DFT results

r2SCAN+rVV10 run on TlTmSe₂ (R3̄m), evaluated at temperature T = 300 K finished: lattice thermal conductivity (a) = 1.8 W/(m K), lattice thermal conductivity (b) = 1.8 W/(m K), lattice thermal conductivity (c) = 1.3 W/(m K)
DFT-r2SCAN run on Ag₂Cu₂O₃ (I4₁/amd), evaluated at temperature T = 300 K finished: lattice thermal conductivity = 5.5 W/(m K), isotopically pure lattice thermal conductivity = 5.5 W/(m K), lattice thermal conductivity in 100 nm grains = 4.5 W/(m K), lattice thermal diffusivity = 2.1 mm²/s, isochoric heat capacity = 2.60 MJ/(m³ K), heat capacity weighted anharmonic linewidth percent of frequency = 2.2